First-principles data

Within rMS-RPBEl, Cu2Mg2AsP (Imma, No. 74) is found to have a ΔH_f of -0.39 eV atom⁻¹.
Ba3PbZr2O9 (P-3m1) was studied in MACE-MPA-0 (machine-learned potential), where its C44 equals 76.04 GPa, its Poisson's ratio (Voigt–Reuss–Hill average) equals 0.270, its polycrystalline longitudinal sound velocity equals 5.859 km/s, its isotropic aggregate V_S equals 3.287 km/s and its elastic Debye temperature θ_D equals 434.6 K.
Within PET-OMat-S (machine-learned potential), CrAs2 (P63/mmc) is found to have a C44 of 39.69 GPa, a Poisson's ratio (Voigt–Reuss–Hill average) of 0.347, a polycrystalline longitudinal sound velocity of 4.548 km/s, an isotropic aggregate V_S of 2.202 km/s and an elastic Debye temperature θ_D of 283.2 K.
Within PET-MAD-S 1.6 (machine-learned potential), Al4Zn3La2Mg (P-4m2, No. 115) is found to have a lowest zone-centre optic mode frequency (negative when imaginary) of 75.13 cm^-1.